Computed values

When Sc2TaFe (Imm2) is calculated with DFT-LDA, the average DOS within approximately ±0.2 eV of the Fermi level is 0.664 states/eV per atom and the average v_F is 3.145 10⁵ m/s.
We ran optPBE-vdW on Zr6NiSe2 (P-62m) and found that its average DOS within approximately ±0.2 eV of the Fermi level is 0.654 states/eV per atom.
When AlB₂N₅Sc₂ (R3m) (external pressure of 1.5 GPa) is calculated with SCAN, the average DOS within approximately ±0.2 eV of the Fermi level is 0.410 states/eV per atom.
When CHf₂S MAX phase ((0001) plane strained biaxially by -3%, remaining dimensions unchanged) is calculated with r²SCAN, the average DOS within approximately ±0.2 eV of the Fermi level is 0.157 states/eV per atom, the energy difference ΔE with respect to the unstrained lattice is 38.99 meV atom⁻¹ and the mean in-plane stress σ_∥ (positive = tensile) is -15.07 GPa.
We ran PBEsol+SOC on FeIr3 (P63/mmc) (remark: not the ground state) and found that its average DOS within approximately ±0.2 eV of the Fermi level is 1.244 states/eV per atom, its highest spin magnetic moment among all atomic sites is 2.272 μ_B and its magnitude of the largest atomic orbital magnetic moment is 0.128 μ_B.
When CuInSn₆ (R3̄) (ε_[11̄00] = -2.4%, uniaxial) is calculated with DFT-LDA (remark: doubtful), the average DOS within approximately ±0.2 eV of the Fermi level is 0.404 states/eV per atom and the energy difference ΔE with respect to the unstrained lattice is 2.628 meV atom⁻¹.
When Ni3Al (I4/mmm) is calculated with MS1 (remark: doubtful: the average over energy may be far from the value at the Fermi level itself, and can even change the other way), the average DOS within approximately ±0.2 eV of the Fermi level is 1.375 states/eV per atom.
When C₄Ta₃ (Immm) (fixed Ta₃B₄ cell) is calculated with DFT-LDA (remark: doubtful: a control may not isolate what it is meant to, or may not be quite as described), the average DOS within approximately ±0.2 eV of the Fermi level is 0.383 states/eV per atom.